Simulation summary

compound, symmetry, theory, result
Sc3CrAl3Si2, P-62m, r²SCAN, plasma frequency 2.14 eV; rms Fermi velocity 3.16 ×10⁵ m/s; resistivity times mean free path 35.9 ×10⁻¹⁶ Ω m²; lowest plasma frequency 1.28 eV; highest plasma frequency 3.23 eV; resistivity times mean free path along best axis 16.5 ×10⁻¹⁶ Ω m²
RbCu4Se3, P4/mmm, r²SCAN, elastic constant (C11) 78.7 GPa; elastic constant (C12) 17.2 GPa; elastic constant (C13) 38.1 GPa; elastic constant (C33) 57.3 GPa; elastic constant (C44) 20.1 GPa; elastic constant (C66) 11.9 GPa
Y₄Te₃Se₄, "C2/m, monoclinic", r²SCAN+rVV10, bulk modulus 51 GPa
Sc4Ni3Si, Pmm2, r²SCAN, permittivity at 633 nm (ε1) -3.4; permittivity at 633 nm (ε2) 18